Calculated properties

| Crystal | Space group | Functional | Enthalpy of mixing ΔH<sub>mix</sub> from the P-6m2 end members LiO and NaO [meV/atom] |
|---|---|---|---|
| ordered Na<sub>0.5</sub>Li<sub>0.5</sub>O | #187 | optB88-vdW | 175.2 |